Calculated properties

We ran HSE06 on r²SCAN geometries on an In atom (bonded to 6 O; 3.07 Å from the defect) at interstitial H (charge +1; as a hydroxyl; nearest metals Zn at 2.5 Å, In at 2.6 Å, In at 2.7 Å, In at 2.9 Å and In at 3.1 Å) in amorphous In-Zn-O with In:Zn = 5:1 (remark: such values missed their lab check, which had only other elements; a learned potential made the glass) and found that its C_Q(¹¹⁵In) is 159 MHz.